First-principles data

wurtzite cadmium selenide (#186), Cl interstitial (Cl_i) by HSE06 hybrid DFT (remark: the guest may have taken a host atom's site) => distance from the Cl atom to its nearest neighbour, Cd (charge +2) 2.68 Å, distance from the Cl atom to its nearest neighbour, Cd (charge +1) 2.62 Å